DFT results

crystal; symmetry; case; functional; remark; result
formation of SiH₂F(GeH₃) and H₂ from HF and SiH₃(GeH₃) in aqueous solution; -; undissociated solutes at 1 mol L⁻¹ in pure water, no explicit solvent molecules; DLPNO-CCSD(T)/CBS//B3LYP-D4 plus ωB97M-V/SMD solvation; "checked against only a few measurements; the continuum hydrates HF too weakly"; Gibbs energy of reaction at 25 °C -80.3 kJ/mol
substrate-free ZrO₂ film 8 cation layers thick, cut parallel to the (110) plane of the tetragonal P42/nmc crystal; -; each surface loses 2 O per 26 Å² cell and gains 2 F per O lost, hkl referred to a 3.6 × 3.6 × 5.2 Å cell; HSE06 on r2SCAN+rVV10 geometries; "this method missed its lab check; it may have no barrier to the lower form; only metastable; the k-mesh can miss a band edge"; ionisation energy (from the bulk band edge, mean of both faces) 8.97 eV
SiH3SiH2 adsorbed on Co/Si-terminated CoSi(100); -; -; RPBE//rev-vdW-DF2; the same calculation in rev-vdW-DF2 missed its lab check; formation energy (against SiH4(g) and H2(g)) -1.50 eV
rock-salt TiN; Fm-3m; Ag migration by the vacancy mechanism, path: the lowest for long-range travel, on Ti's site, paired with a vacancy of Ti; DFT (PBEsol); "a rival form or path lies close; not checked against measurements"; "migration barrier at a hydrostatic volume change of -1.5% 3.597 eV; migration barrier at a hydrostatic volume change of +1.5% 3.291 eV; migration barrier at -2% biaxial strain in the (001) plane in the most favourable orientation 3.706 eV; migration barrier at +2% biaxial strain in the (001) plane in the most favourable orientation 3.114 eV; migration barrier at -1% strain under uniaxial stress along [100] in the most favourable orientation 3.511 eV; migration barrier at +1% strain under uniaxial stress along [100] in the most favourable orientation 3.376 eV"